| Crystal | Case | Theory | Remark | Result |
|---|---|---|---|---|
| amorphous Al2O3 with 7.2 OH per nm² | MoOF4 adsorbed on a full inhibitor layer of acetylacetone (enol) (bound by Hacac + OH* → C5H7O2* + H2O; 3.6 per nm²), less one molecule per cell,, 1.11 nm² cell | transition-state theory on HSE06-D3(BJ)//r2SCAN+rVV10 | not checked against measurements; one patch of a glass that a learned potential made; the slab has a lower form; with estimated vibrations | Arrhenius activation energy of molecular desorption (400 °C) 1.09 eV; log10 of the rate constant of molecular desorption in s⁻¹ (250 °C) 7.6; log10 of the rate constant of molecular desorption in s⁻¹ (400 °C) 9.9; log10 of the rate constant of molecular desorption in s⁻¹ (550 °C) 11.4 |
| amorphous SiO2 with 4.1 OH/nm² | HfCl4 adsorbed on a full inhibitor layer of HCOOH (bound by HCOOH + OH* → CHO2* + H2O; 4.1 per nm²), simulation cell cross-section 1.45 nm² | transition-state theory on HSE06-D3(BJ)//r2SCAN+rVV10 | not checked against measurements; one patch of a glass that a learned potential made; the slab has a lower form; with estimated vibrations | Arrhenius activation energy of molecular desorption (250 °C) 1.29 eV; log10 of the rate constant of molecular desorption in s⁻¹ (150 °C) 2.6; log10 of the rate constant of molecular desorption in s⁻¹ (250 °C) 5.5; log10 of the rate constant of molecular desorption in s⁻¹ (350 °C) 7.5 |
| amorphous Si3N4 with 4.3 NH2 and 4.3 NH per nm² | bis(ethylcyclopentadienyl)ruthenium adsorbed on a full inhibitor layer of butyltrihydroxysilane (bound by Si(nBu)(OH)3 + NH2* → SiC4H11O3* + NH3; 3.4 per nm²), less one molecule per cell,, 1.16 nm² cell | transition-state theory on r2SCAN+rVV10 | not checked against measurements; one patch of a glass that a learned potential made; the reference layer relaxed to a lower form; the slab has a lower form; with estimated vibrations | Arrhenius activation energy of molecular desorption (250 °C) 1.14 eV; log10 of the prefactor of molecular desorption in s⁻¹ (250 °C) 18.2; log10 of the rate constant of molecular desorption in s⁻¹ (150 °C) 4.6; log10 of the rate constant of molecular desorption in s⁻¹ (250 °C) 7.3; log10 of the rate constant of molecular desorption in s⁻¹ (350 °C) 9.0 |
| TiN(111) surface with a full O monolayer at bulk-continuation N sites, one in three O present as O-H | dicarbonyl(cyclopentadienyl)(ethyl)ruthenium adsorbed, simulation cell cross-section 0.93 nm² | transition-state theory on optB88-vdW//r2SCAN+rVV10 | not checked against measurements | Arrhenius activation energy of molecular desorption (250 °C) 0.91 eV; log10 of the rate constant of molecular desorption in s⁻¹ (150 °C) 7.4; log10 of the rate constant of molecular desorption in s⁻¹ (250 °C) 9.5; log10 of the rate constant of molecular desorption in s⁻¹ (350 °C) 10.9; log10 of the rate constant of molecular desorption in s⁻¹ (450 °C) 11.9 |